According to scalar-relativistic Hartree-Fock, an isolated neutral Mn–La atom pair (lowest electronic state found, relative to the separated-atom limit) (remark: not checked against measurements) has an E$_{int}$ at R = 0.3 Å of 8681.1 eV, an E$_{int}$ at R = 0.35 Å of 5855.2 eV, an E$_{int}$ at R = 0.4 Å of 4107.3 eV, an E$_{int}$ at R = 0.45 Å of 2923.7 eV, an E$_{int}$ at R = 0.5 Å of 2085.5 eV and an E$_{int}$ at R = 0.6 Å of 1126.4 eV.

According to DFT-HSE06, a C interstitial defect in diamond cubic Si [Fd$\bar{3}$m, no. 227] (remark: a lower state may be missing; this method missed its lab check on levels) has a zero-phonon line energy E$_{ZPL}$ for capture of an electron by the defect with charge +1 of 0.78 eV, a lattice relaxation energy for electron capture by the +1 charge state of 0.15 eV, an average phonon energy for electron capture in charge state +1 of 54 meV, a lower bound on the Huang–Rhys factor S for electron capture in charge state +1 of 2.8, a classical barrier for nonradiative electron capture in the +1 charge state of 0.65 eV and a peak emission energy E$_{em}$ for electron capture at charge +1 (if radiative) of 0.63 eV.

At the a collision-limit estimate on PBE0-D3(BJ) level, the gas-phase reaction HfCl3(NEt2) → HfCl2(NEt2) + Cl (remark: not checked against measurements) shows a log₁₀ of the upper-bound high-pressure-limit rate coefficient in s⁻¹ at 200 °C of -38.9, a log₁₀ of the upper-bound high-pressure-limit rate coefficient in s⁻¹ at 300 °C of -29.1 and a log₁₀ of the upper-bound high-pressure-limit rate coefficient in s⁻¹ at 400 °C of -22.3.

At the r²SCAN + a Boltzmann size-effect model level, C40 VSi2 [P6222] ((11-20) top surface, current in that plane and perpendicular to [0001], single crystal with fully diffuse surfaces) (remark: not checked against measurements; its bulk resistivity comes from a calculation that missed its lab check) shows a thin-film resistivity at 295 K and 5 nm thickness of 89.0 μΩ·cm, a thin-film resistivity at 295 K and 10 nm thickness of 78.6 μΩ·cm and a thin-film resistivity at 295 K and 20 nm thickness of 73.8 μΩ·cm.

According to r²SCAN + Boltzmann transport with a constant mean free path, Ba$_{2}$Pd [Pnma, no. 62] (r2SCAN-relaxed structure, b < a < c) (remark: this method missed its lab check; so anisotropic that a polycrystal's value can lie far from the mean) has a Hall carrier density at 295 K from the absolute value of the average Hall coefficient of 0.989 ×10²² cm⁻³ and a Hall mobility per nanometre of carrier mean free path (T = 295 K) of 1.89 cm² V⁻¹ s⁻¹.

According to harmonic transition-state theory on RPBE//rev-vdW-DF2, the elementary step Al(N(CH$_{3}$)$_{2}$)2(C5H5)* → Al(N(CH$_{3}$)$_{2}$)2* + C5H5* over IrAl(110) with mixed Al/Ir termination (remark: the barrier may be too low, as DFT didn't follow the whole path) has a log10 of the forward rate coefficient in s⁻¹ at 200 °C of 8.9, a log10 of the forward rate coefficient in s⁻¹ at 300 °C of 9.7, a log10 of the forward rate coefficient in s⁻¹ at 400 °C of 10.3, a log10 of the reverse rate constant in s⁻¹ at 300 °C, per site at unit coverages of 4.1 and a log10 γ at 300 °C, γ = reaction probability per gas-surface collision of -0.9.

According to DFT-r2SCAN, a Ga atom (neighbours O at 1.84, 1.85, 1.89 and 1.91 Å; nearest metal Ga at 3.11 Å; 3.72 Å from the defect) at an O vacancy holding one H (charge 0; as H on metal; the missing O was bonded to 3 Ga; nearest metals Ga at 1.8 Å, Ga at 2.2 Å, Ga at 2.2 Å, Ga at 3.0 Å and Ga at 3.2 Å) in amorphous Ga2O3 (remark: a learned potential made the glass; this form is never the stable one in HSE06) has a s-channel spin population in the atom's projector augmented-wave sphere of 0.003 electrons, an α minus β p-electron population in the atom's PAW sphere of 0.000 electrons and a n$_{d}$↑ − n$_{d}$↓ in the atom's PAW sphere of 0.001 electrons.

At the rev-vdW-DF2 level, the reaction Ti(CH3CH(CH3)O)(CH3C(CH3)O)* → Ti(CH3CH(CH3)O)* + CH3C(CH3)O* on Si/Ti-terminated C54-TiSi2(131) (axes a < b < c) (remark: this method missed its lab check; the saddle has no imaginary mode on a rigid slab; the barrier may be too low, as DFT didn't follow the whole path) shows an activation energy from the adsorbed reactant of 1.92 eV.

According to B2GP-PLYP-D3(BJ)//ωB97X-D3(BJ), the gas-phase dissociative electron attachment e⁻ + VMe3 → VMe2⁻ + CH3 (remark: not checked against measurements) has a 0 K thermochemical limit for the reaction of 1.72 eV.

At the DFT-r2SCAN level, interstitial Ni in NiSi2 [Fm-3m] (in an open site, not as a dumbbell, lowest such form found) shows a relaxation volume V$_{rel}$ calculated with a supercell of 96 lattice sites of 6.1 Å3 and a Bader charge on the interstitial Ni atom of -0.13 e.

At the DFT (LDA) level, wurtzite GaN alloyed with Ca and Ti at 25% and 25% of the cation sites, respectively (σ = 0, monodomain, single SQS configuration, Ga$_{24}$Ca$_{12}$Ti$_{12}$N$_{48}$) (remark: the same calculation in r2SCAN+rVV10 missed its lab check) shows a piezoelectric charge coefficient (d33) of 17.4 pm/V, a piezoelectric charge coefficient (d31) of -7.0 pm/V, a piezoelectric charge coefficient (d15) of -4.6 pm/V and an effective thin-film piezoelectric constant d33,f, clamped in plane, along c of 8.71 pm/V.

At the PBE0-D3(BJ)/SMD//B3LYP-D4 level, Ge–Ge bond scission in the Ge model cluster Ge(GeH$_{3}$)F$_{2}$–GeH$_{3}$ by F⁻(aq) (with 3 extra explicit water molecules and 1 M etchant, via an associative route) (remark: this method missed its lab check; B3LYP-D4 and ωB97M-V disagree, so the saddle may be misplaced; ωB97M-V's barriers for Ge and SiGe are far above those from measured etch rates) shows a ΔG‡ at 25 °C (maximum rise in G from the reactants or any prior minimum) of 132.5 kJ/mol and a per-bond log10 TST rate (rate in s⁻¹) for 1 M etchant at T = 25 °C of -10.4.